Computed values

| formula | space group | system | theory | RPBE energy above the lower-energy polymorph in the attempt's report [meV atom⁻¹] |
|---|---|---|---|---|
| LaB3O6 | C2/c | compare: structure | RPBE against the same structure | -43 |
| B2 CaPd | - | compare: structure | RPBE against the same structure | 10 |
| silver(I) perrhenate (AgReO4) | P3_121 | compare: structure | RPBE against the same structure | -52 |
| Ga2Zr | Cmmm | compare: structure | RPBE against the same structure | -10 |
| lithium borofluoride (LiBF4) | I4_1/amd | compare: structure | RPBE against the same structure | 32 |
| aluminum orthoarsenate (AlAsO4) | I4_1md | compare: structure | RPBE against the same structure | 152 |